DFT results

Compound & Space group & System & Functional & Result \\
\hline
RuCoSn$_2$ & P2$_1$ & (010) in-plane biaxial strain of -0.5% & PBE & V/N 16.9 Å³/atom \\
InAgZr2O6 & I-42m & on the lattice of InAgTi2O6 & revTPSS & reciprocal of the direction-averaged inverse hole effective mass 2.263 mₑ \\